DFT results

crystal  symmetry  system  functional  remark  result
Co-Pt-Cu compound Co<sub>3</sub>Pt<sub>4</sub>Cu<sub>5</sub>  P3m1, No. 156  uniaxial [11-20] strain of +0.75%  PET-OMat-S (machine-learned potential)  -  average volume per atom 13 Å³/atom
YNi4B  P6/mmm  at 10 GPa  SevenNet-0 (machine-learned potential)  -  average volume per atom 12 Å³/atom
Y3Sc2InN6  Pmm2  -  PBEsol  -  computed band gap 0.4 eV
nickel aluminum germanide NiAlGe  F-43m, No. 216  -  RPA@r2SCAN  -  E<sub>f</sub> -0.4 eV atom⁻¹
Ag2MgSiTe4  No. 82  -  PET-OMat-S (machine-learned potential)  -  incompressibility 39 GPa
Pd-Bi compound Pd<sub>5</sub>Bi  Cmme, No. 67  uniaxial [100] strain of +0.75%  PBEsol  -  density of states N(E) averaged over approximately E<sub>F</sub> ± 0.4 eV 0.789 states/eV per atom; strain energy 0.337 meV per atom; axial stress under uniaxial loading (tensile positive) 0.888 GPa
lithium mercury thallium telluride LiHg<sub>2</sub>TlTe<sub>4</sub>  I-42m, No. 121  -  SevenNet-0+D3(BJ) (machine-learned potential)  -  E<sub>f</sub> -0.2 eV atom⁻¹
cubic CdTe  -  shear strain of +4.5% between the [001] and [110] directions  LDA  -  strain energy 4.586 meV per atom; stress in shear 1.002 GPa
CrRh6Pt  P4/mmm  -  WC  -  magnetic moment per atom 0.1 Bohr magnetons per atom
Y5CoPd4  P4/mmm  on the lattice of Y5CoAg4  r2SCAN  -  density of states N(E) averaged over approximately E<sub>F</sub> ± 0.2 eV 0.559 states/eV per atom; spin polarization near the Fermi level 2.59 %; largest local magnetic moment (spin contribution) 1.618 μB
In2GaAlP4  R3m  +0.8% biaxial strain in the (0001) plane  r2SCAN  -  m<sub>e</sub>* 0.14 mₑ
In3Ga4SbAs6  R3m  -  PBEsol  -  average volume per atom 26 Å³/atom
BaGe2Te3  P-3m1  -  HSE06  -  computed band gap 1.3 eV
Nd-Mg-La compound NdMg<sub>2</sub>La  Fm-3m, No. 225  -  SOGGA  not the ground state  density of states N(E) averaged over approximately E<sub>F</sub> ± 0.2 eV 4.955 states/eV per atom; average v<sub>F</sub> 0.652 10⁵ m/s; spin polarization near the Fermi level 78.88 %; largest local magnetic moment (spin contribution) 3.213 μB
niobium selenide NbSe  P-6m2, No. 187  cell parameters taken from NbS  optB86b-vdW  -  computed band gap 0.0 eV
La2Co2Ga  R-3m  -  PBEsol+DMFT  -  largest screened d-shell local moment in the paramagnetic phase 0.200 μB; largest instantaneous d-shell moment m<sub>inst</sub> 1.423 μB; effective mass enhancement 1.214